Calculations on a Sc atom (bonded to H and 11 C, and to Cu of the surface) of intact adsorbed ScCp3 on pristine copper (111) substrate (coverage 1.14 per nm²) with RPBE ΔSCF on r2SCAN+rVV10 geometries (remark: its lab check passed, but had no case like this; partly dissociated, with a bond stretched by over 18%; its calibration, in a metal, may not carry over; less sure for a transition metal in a compound) yield a Sc 2p3/2 binding energy (referenced to the Fermi level, calibrated to one measured line) of 399.41 eV.